Computed values

C7H7NO in P21/c, No. 14 by r2SCAN+rVV10 shifted to the HSE06 gap -> direct-transition absorption onset at α = 1 × 10⁴ cm⁻¹ 4.03 eV, computed energy difference ΔE (absorption onset minus band gap) 0.17 eV, direct-transition absorption onset at α = 10 × 10⁴ cm⁻¹ 4.52 eV, α at 589 nm (direct transitions only) 0.00 per μm, photovoltaic efficiency limit of a 0.5 μm film from direct optical transitions 0.0 %
Sn3GeO8 in Immm by r2SCAN shifted to the HSE06 gap -> direct-transition absorption onset at α = 1 × 10⁴ cm⁻¹ 3.66 eV, computed energy difference ΔE (absorption onset minus band gap) 0.78 eV, direct-transition absorption onset at α = 10 × 10⁴ cm⁻¹ 4.95 eV, α at 589 nm (direct transitions only) 0.00 per μm, photovoltaic efficiency limit of a 0.5 μm film from direct optical transitions 0.6 %
Rb5Li6B11O22 in C2 by r2SCAN shifted to the HSE06 gap -> direct-transition absorption onset at α = 1 × 10⁴ cm⁻¹ 7.04 eV, computed energy difference ΔE (absorption onset minus band gap) 0.95 eV, direct-transition absorption onset at α = 10 × 10⁴ cm⁻¹ 8.22 eV, α at 589 nm (direct transitions only) 0.00 per μm, photovoltaic efficiency limit of a 0.5 μm film from direct optical transitions 0.0 %
C7H11N3O in P21/m by r2SCAN+rVV10 shifted to the HSE06 gap -> direct-transition absorption onset at α = 1 × 10⁴ cm⁻¹ 5.53 eV, computed energy difference ΔE (absorption onset minus band gap) 0.10 eV, direct-transition absorption onset at α = 10 × 10⁴ cm⁻¹ 6.20 eV, α at 589 nm (direct transitions only) 0.00 per μm, photovoltaic efficiency limit of a 0.5 μm film from direct optical transitions 0.0 %
Tl3HgCd2F9 in P-3m1, No. 164 by r2SCAN shifted to the HSE06 gap -> direct-transition absorption onset at α = 1 × 10⁴ cm⁻¹ 5.58 eV, computed energy difference ΔE (absorption onset minus band gap) 0.86 eV, direct-transition absorption onset at α = 10 × 10⁴ cm⁻¹ 5.74 eV, α at 589 nm (direct transitions only) 0.00 per μm, photovoltaic efficiency limit of a 0.5 μm film from direct optical transitions 0.0 %
K2DyHoO4 in P2/m, No. 10 by r2SCAN shifted to the HSE06 gap (remark: 4f levels left out) -> direct-transition absorption onset at α = 1 × 10⁴ cm⁻¹ 5.77 eV, computed energy difference ΔE (absorption onset minus band gap) 0.22 eV, direct-transition absorption onset at α = 10 × 10⁴ cm⁻¹ 5.90 eV, α at 589 nm (direct transitions only) 0.00 per μm, photovoltaic efficiency limit of a 0.5 μm film from direct optical transitions 0.0 %
CsBaCuF6 in C2/m, No. 12 by r2SCAN shifted to the HSE06 gap -> direct-transition absorption onset at α = 1 × 10⁴ cm⁻¹ 3.06 eV, computed energy difference ΔE (absorption onset minus band gap) 0.00 eV, direct-transition absorption onset at α = 10 × 10⁴ cm⁻¹ 3.09 eV, α at 589 nm (direct transitions only) 0.00 per μm, photovoltaic efficiency limit of a 0.5 μm film from direct optical transitions 2.1 %
K2SiSeS2 in C2/m, No. 12 by r2SCAN+rVV10 shifted to the HSE06 gap -> direct-transition absorption onset at α = 1 × 10⁴ cm⁻¹ 4.10 eV, computed energy difference ΔE (absorption onset minus band gap) 0.57 eV, direct-transition absorption onset at α = 10 × 10⁴ cm⁻¹ 4.75 eV, α at 589 nm (direct transitions only) 0.00 per μm, photovoltaic efficiency limit of a 0.5 μm film from direct optical transitions 0.1 %
ScVO2Br2 in Pmm2, No. 25 by r2SCAN+U+rVV10 shifted to the HSE06 gap -> direct-transition absorption onset at α = 1 × 10⁴ cm⁻¹ 2.76 eV, computed energy difference ΔE (absorption onset minus band gap) 0.11 eV, direct-transition absorption onset at α = 10 × 10⁴ cm⁻¹ 4.81 eV, α at 589 nm (direct transitions only) 0.00 per μm, photovoltaic efficiency limit of a 0.5 μm film from direct optical transitions 3.9 %
potassium tetrafluoronickelate in I4/mmm, No. 139 by r2SCAN+U shifted to the HSE06 gap -> direct-transition absorption onset at α = 1 × 10⁴ cm⁻¹ 6.48 eV, computed energy difference ΔE (absorption onset minus band gap) 0.14 eV, direct-transition absorption onset at α = 10 × 10⁴ cm⁻¹ 6.56 eV, α at 589 nm (direct transitions only) 0.00 per μm, photovoltaic efficiency limit of a 0.5 μm film from direct optical transitions 0.0 %
CsGaCl3 in P-1 by r2SCAN+rVV10 shifted to the HSE06 gap -> direct-transition absorption onset at α = 1 × 10⁴ cm⁻¹ 5.06 eV, computed energy difference ΔE (absorption onset minus band gap) 0.03 eV, direct-transition absorption onset at α = 10 × 10⁴ cm⁻¹ 5.15 eV, α at 589 nm (direct transitions only) 0.00 per μm, photovoltaic efficiency limit of a 0.5 μm film from direct optical transitions 0.0 %
KCa2PuBr8 in P2/m, No. 10 by r2SCAN+rVV10 shifted to the HSE06 gap -> direct-transition absorption onset at α = 1 × 10⁴ cm⁻¹ 4.67 eV, computed energy difference ΔE (absorption onset minus band gap) 1.26 eV, direct-transition absorption onset at α = 10 × 10⁴ cm⁻¹ 5.87 eV, α at 589 nm (direct transitions only) 0.00 per μm, photovoltaic efficiency limit of a 0.5 μm film from direct optical transitions 0.1 %
LiCa2IO6 in P21/c, No. 14 by r2SCAN shifted to the HSE06 gap -> direct-transition absorption onset at α = 1 × 10⁴ cm⁻¹ 5.35 eV, computed energy difference ΔE (absorption onset minus band gap) 0.32 eV, direct-transition absorption onset at α = 10 × 10⁴ cm⁻¹ 5.76 eV, α at 589 nm (direct transitions only) 0.00 per μm, photovoltaic efficiency limit of a 0.5 μm film from direct optical transitions 0.0 %
HgHfGeO5 in C2/c by r2SCAN shifted to the HSE06 gap -> direct-transition absorption onset at α = 1 × 10⁴ cm⁻¹ 3.81 eV, computed energy difference ΔE (absorption onset minus band gap) 0.28 eV, direct-transition absorption onset at α = 10 × 10⁴ cm⁻¹ 4.77 eV, α at 589 nm (direct transitions only) 0.00 per μm, photovoltaic efficiency limit of a 0.5 μm film from direct optical transitions 0.4 %
Mn(SeO4)2 in C2/m by r2SCAN+rVV10 shifted to the HSE06 gap -> direct-transition absorption onset at α = 1 × 10⁴ cm⁻¹ 3.56 eV, computed energy difference ΔE (absorption onset minus band gap) 0.04 eV, direct-transition absorption onset at α = 10 × 10⁴ cm⁻¹ 3.66 eV, α at 589 nm (direct transitions only) 0.00 per μm, photovoltaic efficiency limit of a 0.5 μm film from direct optical transitions 1.0 %
Ba4CaZr5O15 in Cmmm, No. 65 by r2SCAN shifted to the HSE06 gap -> direct-transition absorption onset at α = 1 × 10⁴ cm⁻¹ 5.02 eV, computed energy difference ΔE (absorption onset minus band gap) 0.33 eV, direct-transition absorption onset at α = 10 × 10⁴ cm⁻¹ 5.57 eV, α at 589 nm (direct transitions only) 0.00 per μm, photovoltaic efficiency limit of a 0.5 μm film from direct optical transitions 0.0 %